Simulation summary

compound  space group  method  remark  formation energy [eV per atom]
ScTiV₂P₂  I4mm, tetragonal  GGA-PBEsol  -  -1.1
K₂SrOsO₆  Fm3̄m, cubic  SevenNet-l3i5+D3(BJ) (machine-learned potential)  -  -1.7
Fe₇NiN₂  I4/mmm, tetragonal  GGA-PBEsol  -  -0.1
CsNaCaH₄  I4mm, tetragonal  r²SCAN  doubtful: it relaxed to a cell whose proportions differ from the given one's by over 8%  -0.3
NaScAg2Cl6  R3  r²SCAN  -  -1.7
NiAu₃  I4/mmm, tetragonal  PET-OMat-S (machine-learned potential)  -  0.1
Ge₂TiCl₈  C2/m, monoclinic  LDA  -  -1.4
Sc₂ZnAl  P4/mmm, tetragonal  r²SCAN  -  -0.5